Computed values

Calculations on thortveitite-type Sc2Ge2O7 in C2/m (-3% biaxial strain in the (100) plane) with MACE-MPA-0 (machine-learned potential) yield a volume of 12.5 Å³ per atom.
Calculations on GaMn₂Re in Fm3̄m with PBEsol yield a bulk modulus of 283 GPa.
With HSE06, we obtain for FLaO₃Se in P1̄ (uniaxial strain ε = -1.5% along [001]) a calculated band gap of 5.64 eV.
Calculations on Pt₂S₂Se₄Zr in P3m1 (+1.5% shear, axes [112̄0] and [11̄00]) with rev-vdW-DF2 yield a density of states within about 0.2 eV of the Fermi level of 0.125 states/eV per atom.
With HISS, we obtain for Al₄Mo₃Rh in Cmmm a calculated band gap of 0.00 eV.
Calculations on As₂AuGe in C2/m ((100) in-plane biaxial strain of +3%) with LDA yield a density of states within about 0.2 eV of the Fermi level of 0.314 states/eV per atom and a mean Fermi velocity of 8.898 10⁵ m/s.
Calculations on H₆IrRbSr in F4̄3m (at the lattice parameters of CsSrIrH₆) with r2SCAN yield a lowest optical phonon at the zone centre (negative if imaginary) of 71.99 cm⁻¹, a mean electronic relative permittivity of 3.166, a long-wavelength refractive index (mean over directions) of 1.779 and a birefringence (extraordinary less ordinary index) of 0.000.
With r2SCAN+rVV10+SOC, we obtain for Ag₂Al₄CuIr in P3m1 (uniaxial strain ε = -0.8% along [112̄0]) a density of states within about 0.2 eV of the Fermi level of 0.221 states/eV per atom.